Crystal & Space group & Case & Functional & Remark & Result \\
\hline
Sc7 Y3 & C2/m, no. 12 & - & DFT (LDA) & - & DOS within ~0.2 eV of E_F 1.883 states/eV per atom \\
Al1 Co1 Ru1 Ti1 & F-43m, no. 216 & - & SevenNet-0 (machine-learned potential) & - & lowest zone-centre optic mode frequency (negative when imaginary) 114.7 1/cm \\
BaAgAl2 & C2/m & - & DFT-r2SCAN & - & average volume per atom 27.1 Å3/atom \\
Mg1 Zr2 & C2/m, no. 12 & (10-11) slab, 5.5 Å film & SevenNet-l3i5 (machine-learned potential) & doubtful & E_surf 0.80 J/m² \\